N$_2$O on (111)-oriented iridium with a preadsorbed MeCp density of 1.9 × 10¹⁴ cm⁻², 1.61 nm² surface supercell
functional: rev-vdW-DF2
remark: this method missed its lab check on clean surfaces; the clean surface's cell may differ in width
change in adsorption energy from the clean surface (positive if weaker): -0.29 eV

Mo(C$_6$H$_6$)(CO)$_3$ adsorbed on the Mo(110) surface precovered with 9.1 × 10^14 O atoms/cm², 1.75 nm² surface supercell
functional: r²SCAN+rVV10//rev-vdW-DF2
remark: the same calculation in rev-vdW-DF2 missed its lab check on clean surfaces; it may split as it lands
change in adsorption energy from the clean surface (positive if weaker): 0.86 eV

CH3CHOH adsorbed on Ru(0001) precovered with 9.8 CO per nm², 1.02 nm² cell
functional: r²SCAN+rVV10//rev-vdW-DF2
remark: the same calculation in rev-vdW-DF2 missed its lab check on clean surfaces; includes a transfer of charge that depends on the cell, and is probably overstated; it binds differently on the clean surface
change in adsorption energy from the clean surface (positive if weaker): 0.27 eV

(CH$_3$)$_3$CNH$_2$ on (111)-oriented rhodium with a preadsorbed MeCp density of 1.9 × 10¹⁴ cm⁻², 1.57 nm² surface supercell
functional: rev-vdW-DF2
remark: this method missed its lab check on clean surfaces; the clean surface's cell may differ in width
change in adsorption energy from the clean surface (positive if weaker): 0.19 eV

adsorbed SiH$_3$N(CH$_3$)$_2$ on NiSi(111) (mixed Ni/Si termination, CO precoverage 8.6 nm⁻²), 1.16 nm² surface supercell
functional: r²SCAN+rVV10//rev-vdW-DF2
remark: the same calculation in rev-vdW-DF2 missed its lab check on clean surfaces; the surface itself rearranges; an adsorbed state may be short-lived; it may split as it lands; it binds differently on the clean surface
change in adsorption energy from the clean surface (positive if weaker): 0.92 eV